First-principles data

When SrFeCoGe2 (space group I-4m2) is calculated with r²SCAN, the Sr 4d partial density of states at the Fermi level per eV per Sr atom is 0.15, the Fe 3d partial density of states at the Fermi level per eV per Fe atom is 0.91, the Co 3d partial density of states at the Fermi level per eV per Co atom is 0.57, the Ge 4s partial density of states at the Fermi level per eV per Ge atom is 0.028 and the Ge 4p partial density of states at the Fermi level per eV per Ge atom is 0.18. When FeAsP (space group No. 14) is calculated with r²SCAN, the hole effective mass m_h* normal to the (001) plane is 1.6 m_0, the effective hole mass parallel to b is 1.7 m_0 and the effective mass of holes in the a direction is 3.7 m_0. When HfTaB3 (space group No. 63) is calculated with r²SCAN, the Hf 5d partial density of states at the Fermi level per eV per Hf atom is 0.18, the Ta 5d partial density of states at the Fermi level per eV per Ta atom is 0.33 and the B 2p partial density of states at the Fermi level per eV per B atom is 0.046. We ran r²SCAN on Mg4RhAg3 (space group No. 123) and found that its minimum Mg–Rh interatomic distance is 2.69 Å and its minimum Mg–Ag interatomic distance is 2.85 Å. We ran r²SCAN on CaPdGa2Ge (space group No. 107) and found that its modulus of rigidity is 33.9 GPa, its elastic modulus (E) is 89.2 GPa, its ν is 0.32, its D_calc is 6.24 g/cm³, its hydrostatic bulk modulus is 78.1 GPa and its universal anisotropy factor A_U is 0.27. We ran r²SCAN+rVV10 on Ba2InSe4 (space group No. 11) and found that its DOS-weighted average of E − E_F over occupied Se 4p states is -2.26 eV. When Sc2Rh3Au3 (space group No. 47) is calculated with r²SCAN, the C44 is 99.0 GPa, the C55 is 82.7 GPa and the C66 is 93.6 GPa. We ran r²SCAN on Mg2PdF8 (space group No. 12) and found that its C44 is 31.7 GPa, its C55 is 18.9 GPa, its C66 is 23.2 GPa, its C15 is 12.2 GPa, its C25 is -6.0 GPa and its C35 is -3.0 GPa. When Rb2SnI6 (space group Fm-3m) is calculated with r²SCAN+rVV10, the electron band mass is 0.21 m_0. When TiTaNb2 (space group No. 123) is calculated with r²SCAN, the atomic volume is 17.8 Å³/atom. When Ba2PtIn (space group No. 38) is calculated with r²SCAN, the mean atoms-in-molecules (AIM) charge on Ba is 1.13 e, the mean atoms-in-molecules (AIM) charge on Pt is -1.62 e and the mean atoms-in-molecules (AIM) charge on In is -0.64 e. We ran r²SCAN on AcNbO4 (space group No. 88) and found that its E_above_hull is 0.0 meV/atom, its cohesive energy E_c is 6.98 eV atom⁻¹, its D_calc is 6.94 g/cm³ and its formation enthalpy with spin-orbit coupling is -3.421 eV atom⁻¹. We ran r²SCAN on Sr2As6O11 (space group P1) and found that its C24 is -5.1 GPa, its C25 is -9.3 GPa, its C26 is 11.1 GPa, its C34 is -1.0 GPa, its C35 is -4.4 GPa and its C36 is 2.3 GPa. We ran r²SCAN on CuIn5 (space group No. 123) and found that its CIE 1976 lightness is 95, its redness (a*) is 0.00, its CIE 1976 b* coordinate is 0.00 and its C*_ab is 1. We ran r²SCAN+rVV10 shifted to the HSE06 gap on C7H14N4O5S (space group No. 1) and found that its refractive index at 589 nm in a direction 38° from the a axis is 1.62, its refractive index at 589 nm in a direction 33° from the b axis is 1.74 and its principal index of refraction at λ = 589 nm with vibration direction 48° from c is 1.86. When K2AgTaS4 (space group No. 70) is calculated with r²SCAN+rVV10, the linear pressure coefficient of E_g is -20.0 meV/GPa, the computed band gap volume deformation potential is 0.42 eV, the computed volume deformation potential of the minimum direct band gap is 0.42 eV and the hydrostatic bulk modulus is 21.0 GPa. We ran r²SCAN+rVV10 shifted to the HSE06 gap on BiGaAl2Se6 (space group No. 15) and found that its index of refraction at 589 nm approximately perpendicular to the bc-plane is 2.75, its refractive index along the b axis at 589 nm is 2.85 and its principal index of refraction at λ = 589 nm with vibration direction 7° from c is 2.99. We ran r²SCAN on LaFe2B2 (space group I4/mmm) and found that its intraband plasma frequency is 2.74 eV, its v_F,rms is 3.02 ×10⁵ m/s, its ρλ is 20.4 ×10⁻¹⁶ Ω m², its minimum plasma energy ħω_p is 2.43 eV, its max. plasma freq. is 2.89 eV and its ρ_0λ along the best axis is 17.9 ×10⁻¹⁶ Ω m². We ran r²SCAN on LaPd2Sn (space group Pnma) and found that its n(Sn 5s) per atom summed over filled states is 1.3, its DOS-weighted average of E − E_F over occupied Sn 5s states is -7.96 eV, its n(Sn 5p) per atom summed over filled states is 2.8 and its DOS-weighted average of E − E_F over occupied Sn 5p states is -2.87 eV. When NaLiCdBr4 (space group No. 74) is calculated with r²SCAN+rVV10, the E_above_hull is 22 meV/atom, the cohesive energy E_c is 2.87 eV atom⁻¹ and the D_calc is 4.05 g/cm³. We ran r²SCAN+rVV10 on Bi2Ge3Te6 (space group No. 160) and found that its modulus of rigidity is 21.5 GPa, its elastic modulus (E) is 52.8 GPa, its ν is 0.23, its D_calc is 6.93 g/cm³, its hydrostatic bulk modulus is 30.2 GPa and its universal anisotropy factor A_U is 1.8. In experiments on Bi2Ge3Te6 (R3m), the density is 7.15 g/cm³ (directly measured density). When TaRu2Pt (space group P4/mmm) is calculated with r²SCAN, the position of the reflectivity dip is 740 nm and the reflectivity at the dip wavelength is 53 %. When ZnBeS2 (space group Cm) is calculated with r²SCAN, the bulk/shear modulus ratio is 1.77, the longitudinal speed of sound is 6.69 km/s, the shear-wave speed c_s is 3.80 km/s, the mean sound velocity v_m is 4.22 km/s, the Debye temperature is 491 K and the amorphous limit of the lattice thermal conductivity is 1.2 W/m·K. We ran r²SCAN+rVV10 on NpO2(IO3)2 (space group No. 14) and found that its minimum Np–O interatomic distance is 1.76 Å and its minimum I–O interatomic distance is 1.80 Å.